NiAs-type NbS by AM05+SOC -> density of states within about 0.2 eV of the Fermi energy 0.665 states/eV per atom, mean Fermi speed 5.323 10⁵ m/s
D022 VPt3 in I4/mmm, +3% biaxial strain in the (100) plane by LDA -> density of states within about 0.2 eV of the Fermi energy 0.995 states/eV per atom, mean Fermi speed 3.030 10⁵ m/s, spin polarization near EF 18.32 %, maximum local spin moment 0.426 Bohr magnetons [experiment: unstrained VPt3 (phase not stated): ordered moment 1 μB (for V, 1.7 K, atomically ordered)]
ordered Ta0.5Nb0.5Ru2Ni in I4/mmm by optB86b-vdW -> density of states within about 0.2 eV of the Fermi energy 0.855 states/eV per atom
CoPdCu2In in P3m1, on the lattice of CoPdAu2In by LDA -> density of states within about 0.2 eV of the Fermi energy 1.487 states/eV per atom, spin polarization near EF -73.03 %, maximum local spin moment 1.827 Bohr magnetons
NbRu5 in P-62m by HSE06 -> density of states within about 0.2 eV of the Fermi energy 0.794 states/eV per atom, isotropic shear modulus μ (Hill approximation) 169.5 GPa, aggregate Young's modulus Y (VRH) 431.6 GPa, elastic modulus C11 529.4 GPa, elastic modulus C12 221.4 GPa, elastic modulus C13 189.4 GPa
TiIrRhAl6 in P4mm by WC -> density of states within about 0.2 eV of the Fermi energy 0.568 states/eV per atom
Y2ZnGa in Amm2 by rev-vdW-DF2 -> density of states within about 0.2 eV of the Fermi energy 1.069 states/eV per atom, mean Fermi speed 2.534 10⁵ m/s
inverse Heusler Fe2CoGa by HSE06 -> density of states within about 0.2 eV of the Fermi energy 0.438 states/eV per atom, spin polarization near EF -48.23 %, maximum local spin moment 3.107 Bohr magnetons